Simulation summary

With rev-vdW-DF2, we obtain for Al(N(CH3)2)Cp adsorbed on Al-terminated Ni2Al3(10-11) a shortest bond from adsorbate Al to surface Al of 2.65 Å, a nearest-neighbour N_ads–Al_surf distance of 2.01 Å, a nearest-neighbour C_ads–Al_surf distance of 2.07 Å, a d(Al–N) in the adsorbate of 1.99 Å, a d(C–N) in the adsorbate of 1.48 Å and a longest C-C bond length in the adsorbate of 1.57 Å. With rev-vdW-DF2, we obtain for adsorbed AlClI on Al-terminated NiAl(100) (remark: some starts fell apart, so it may be short-lived) a shortest bond from adsorbate Al to surface Al of 2.58 Å, a nearest-neighbour I_ads–Al_surf distance of 2.71 Å, a d(Al–Cl) in the adsorbate of 2.13 Å and a d(Al–I) in the adsorbate of 2.84 Å. With rev-vdW-DF2, we obtain for AlHI2 on Al-terminated D0₂₃-ZrAl3(110) a shortest bond from adsorbate Al to surface Al of 2.65 Å, a nearest-neighbour Al_ads–Zr_surf distance of 2.79 Å, a nearest-neighbour H_ads–Al_surf distance of 1.75 Å, a nearest-neighbour I_ads–Al_surf distance of 2.88 Å, a d(Al–H) in the adsorbate of 1.80 Å and a longest aluminum-iodine bond length in the adsorbate of 2.71 Å. With rev-vdW-DF2, we obtain for AlI3/Al3Ti(110) (Al-terminated, Al precoverage 17.1 nm⁻²) (1.4 nm² surface supercell) (remark: the surface itself rearranges) a shortest bond from adsorbate Al to surface Al of 2.54 Å, a nearest-neighbour I_ads–Al_surf distance of 2.86 Å and a longest aluminum-iodine bond length in the adsorbate of 2.69 Å. With rev-vdW-DF2, we obtain for AlH(CH3) adsorbed on Al-terminated Al3Ta(110) precovered with 17.2 Al per nm² (1.4 nm² cell) a shortest bond from adsorbate Al to surface Al of 2.74 Å, a nearest-neighbour H_ads–Al_surf distance of 1.81 Å, a d(Al–C) in the adsorbate of 1.97 Å, a d(C–H) in the adsorbate of 1.10 Å and a d(Al–H) in the adsorbate of 1.74 Å.